{"compound": "Ba2AuIn2", "space_group": "C2/m", "method": "r²SCAN", "average Bader charge of Ba [e]": 1.19, "average Bader charge of Au [e]": -1.25, "average Bader charge of In [e]": -0.56}
{"compound": "rhombohedral AgSn2Bi", "space_group": "R-3m", "method": "r2SCAN+rVV10", "average Bader charge of Ag [e]": -0.15, "average Bader charge of Sn [e]": 0.07, "average Bader charge of Bi [e]": 0.01}
{"compound": "monoclinic Gd(OH)S", "space_group": "P21/m", "method": "r²SCAN", "average Bader charge of Gd [e]": 2.08, "average Bader charge of O [e]": -1.33, "average Bader charge of H [e]": 0.59, "average Bader charge of S [e]": -1.33}
{"compound": "Y2CrAlC", "space_group": "P4/mmm", "method": "r²SCAN", "average Bader charge of Y [e]": 1.59, "average Bader charge of Cr [e]": 0.32, "average Bader charge of Al [e]": -1.47, "average Bader charge of C [e]": -2.03}
{"compound": "monoclinic Cs2IrF7", "space_group": "C2/c", "method": "r²SCAN", "average Bader charge of Cs [e]": 0.94, "average Bader charge of Ir [e]": 2.43, "average Bader charge of F [e]": -0.62}
{"compound": "orthorhombic Y2CoRuGa", "space_group": "Imm2", "method": "r²SCAN", "average Bader charge of Y [e]": 1.55, "average Bader charge of Co [e]": -0.92, "average Bader charge of Ru [e]": -1.62, "average Bader charge of Ga [e]": -0.57}
{"compound": "triclinic Tl2AuSbBr6", "space_group": "P1", "method": "r2SCAN+rVV10", "average Bader charge of Tl [e]": 0.71, "average Bader charge of Au [e]": 0.17, "average Bader charge of Sb [e]": 1.40, "average Bader charge of Br [e]": -0.50}
{"compound": "triclinic C4H14B5NO11", "space_group": "P-1", "method": "r2SCAN+rVV10", "average Bader charge of C [e]": 0.39, "average Bader charge of H [e]": 0.29, "average Bader charge of B [e]": 2.43, "average Bader charge of O [e]": -1.52, "average Bader charge of N [e]": -1.12}
{"compound": "tetragonal Sr2Mn3Bi2O2", "space_group": "I4/mmm", "method": "r²SCAN", "average Bader charge of Sr [e]": 1.51, "average Bader charge of Mn [e]": 0.83, "average Bader charge of Bi [e]": -1.29, "average Bader charge of O [e]": -1.46}
{"compound": "Mn3Ni12Sn", "space_group": "P4/mmm", "method": "r²SCAN", "average Bader charge of Mn [e]": 0.68, "average Bader charge of Ni [e]": -0.22, "average Bader charge of Sn [e]": 0.56}
{"compound": "YNi2Si", "space_group": "P63/mmc", "method": "r²SCAN", "average Bader charge of Y [e]": 1.73, "average Bader charge of Ni [e]": -0.79, "average Bader charge of Si [e]": -0.16}
{"compound": "orthorhombic Ra(H2PO2)2", "space_group": "Ccce", "method": "r2SCAN+rVV10", "average Bader charge of Ra [e]": 1.74, "average Bader charge of H [e]": -0.59, "average Bader charge of P [e]": 3.43, "average Bader charge of O [e]": -1.56}
{"compound": "tetragonal Rh5Cu2SiB2", "space_group": "P4/mbm", "method": "r²SCAN", "average Bader charge of Rh [e]": -0.36, "average Bader charge of Cu [e]": 0.38, "average Bader charge of Si [e]": 0.82, "average Bader charge of B [e]": 0.10}
{"compound": "monoclinic NaLiMnO3", "space_group": "C2/m", "method": "r2SCAN+U", "average Bader charge of Na [e]": 0.86, "average Bader charge of Li [e]": 0.90, "average Bader charge of Mn [e]": 1.98, "average Bader charge of O [e]": -1.25}
{"compound": "rhombohedral LaPt2Zn", "space_group": "R-3m", "method": "r²SCAN", "average Bader charge of La [e]": 1.67, "average Bader charge of Pt [e]": -1.06, "average Bader charge of Zn [e]": 0.46}
{"compound": "monoclinic Ca2AgGaN", "space_group": "P21/m", "method": "r²SCAN", "average Bader charge of Ca [e]": 1.35, "average Bader charge of Ag [e]": -0.97, "average Bader charge of Ga [e]": 0.15, "average Bader charge of N [e]": -1.88}
{"compound": "SrCd3Cl8", "space_group": "R-3m", "method": "r2SCAN+rVV10", "average Bader charge of Sr [e]": 1.62, "average Bader charge of Cd [e]": 1.22, "average Bader charge of Cl [e]": -0.66}
{"compound": "RaMg2RuH8", "space_group": "P42/mmc", "method": "r²SCAN", "average Bader charge of Ra [e]": 1.52, "average Bader charge of Mg [e]": 1.67, "average Bader charge of Ru [e]": -0.13, "average Bader charge of H [e]": -0.59}
{"compound": "orthorhombic FrGdZnPo3", "space_group": "Cmcm", "method": "r2SCAN+rVV10", "average Bader charge of Fr [e]": 0.76, "average Bader charge of Gd [e]": 1.69, "average Bader charge of Zn [e]": 0.41, "average Bader charge of Po [e]": -0.96}
{"compound": "tetragonal Rb2IF", "space_group": "P4/nmm", "method": "r2SCAN+rVV10", "average Bader charge of Rb [e]": 0.85, "average Bader charge of I [e]": -0.81, "average Bader charge of F [e]": -0.88}
{"compound": "triclinic C14H14O3", "space_group": "P-1", "method": "r2SCAN+rVV10", "average Bader charge of C [e]": 0.20, "average Bader charge of H [e]": 0.06, "average Bader charge of O [e]": -1.19}
{"compound": "monoclinic C6H6Cl2KNO3S", "space_group": "P21/c", "method": "r2SCAN+rVV10", "average Bader charge of K [e]": 0.89, "average Bader charge of C [e]": -0.02, "average Bader charge of O [e]": -1.35, "average Bader charge of N [e]": -1.17, "average Bader charge of H [e]": 0.26, "average Bader charge of S [e]": 3.16}
{"compound": "monoclinic BaSr2CaS4", "space_group": "P2/m", "method": "r2SCAN+rVV10", "average Bader charge of Ba [e]": 1.43, "average Bader charge of Sr [e]": 1.52, "average Bader charge of Ca [e]": 1.55, "average Bader charge of S [e]": -1.51}
{"compound": "tetragonal Ca2NiIr3Ga4", "space_group": "P-4m2", "method": "r²SCAN", "average Bader charge of Ca [e]": 1.44, "average Bader charge of Ni [e]": -0.24, "average Bader charge of Ir [e]": -1.41, "average Bader charge of Ga [e]": 0.39}